Computed values

transition-state theory on optB88-vdW//r2SCAN+rVV10 predicts that the reaction WF5* + H2 → WHF4* + HF on non-crystalline SiO2 with 4.1 OH nm⁻², on which O-H* + WF6 → O-WF5* + HF has taken place (1.45 nm² cell, gas at 10 Pa) (remark: not checked against measurements; one patch of a glass that a learned potential made; the reference surface relaxed to a lower form; the slab has a lower form) has a Arrhenius activation energy of the reaction from the adsorbed state (250 °C) of 1.74 eV, a log10 of the rate constant of the reaction from the adsorbed state in s⁻¹ (250 °C) of -6.9, a log10 of the reverse rate constant in s⁻¹ (250 °C) of 10.2 and a log10 of the reaction probability per collision (250 °C) of -19.7.